| formula | space group | case | functional | maximum long-time d-shell magnetic moment in the paramagnetic phase [Bohr magnetons] | largest unscreened (instantaneous) d-shell local moment [Bohr magnetons] | m*/m_band |
|---|---|---|---|---|---|---|
| Ca2CuRh3 | R-3m | - | PBEsol+DMFT | 0.177 | 1.128 | 1.297 |
| ScHfIrCo | F-43m | +2% biaxial strain in the (110) plane | PBEsol+DMFT | 0.639 | 1.512 | 1.901 |